Calculated properties

crystal & space group & case & method & remark & result \\
\hline
IrRh2Ni2Al5 & P4/mmm & (110) surface, 8.3 Å film & SG4 & - & D(E) averaged from about 0.2 eV below to about 0.2 eV above E$_F$ 0.455 states/eV per atom \\
Na$_2$AuCoO$_4$ & #38 & (010) facet, slab thickness = 7.2 Å & HISS & not the ground state & highest spin moment of any atom 1.784 Bohr magnetons \\
V5Ir & Cmmm & (100) surface, 4.3 Å film & r²SCAN & - & vacuum work function 4.65 eV \\
AgC$_2$S$_2$O$_6$F$_6$ & #2 & 2D form, 2-layer slab & HSE06+D3(BJ) & - & D(E) averaged from about 0.2 eV below to about 0.2 eV above E$_F$ 0.090 states/eV per atom \\